Simulation summary

With r2SCAN+rVV10, we obtain for LiAg2VS4 (space group I-4) an atomic volume of 21.1 Å3/atom.
With DFT-r2SCAN, we obtain for PbV2O6 (space group C2/c) an atomic volume of 15.0 Å3/atom.
Calculations on BaPd (space group Cmcm) with DFT-PBEsol yield an atomic volume of 28.9 Å3/atom.
Calculations on W3MnIr4 (space group #10) with DFT-r2SCAN yield an atomic volume of 14.6 Å3/atom.
Calculations on K4Na4Tl3InAl4F24 (space group #111) with r2SCAN+rVV10 yield an atomic volume of 13.5 Å3/atom.
Calculations on KScTe2 (space group #141) with DFT-r2SCAN yield an atomic volume of 32.4 Å3/atom.
Calculations on LiCuAl (space group P-3m1) with DFT-r2SCAN yield an atomic volume of 13.5 Å3/atom.
Calculations on KMnW2O8 (space group #2) with r2SCAN+U yield an atomic volume of 15.6 Å3/atom.
With DFT-r2SCAN, we obtain for Zr4Ga3Si4 (space group Cmcm) an atomic volume of 17.4 Å3/atom.
Calculations on GeSb2Te (space group R3m) with r2SCAN+D4 yield an atomic volume of 30.2 Å3/atom.
With DFT-r2SCAN, we obtain for CaMgHf2N4 (space group P2/c) an atomic volume of 12.0 Å3/atom.
With DFT-r2SCAN, we obtain for MgFeAl2Cr2O8 (space group #44) an atomic volume of 9.9 Å3/atom.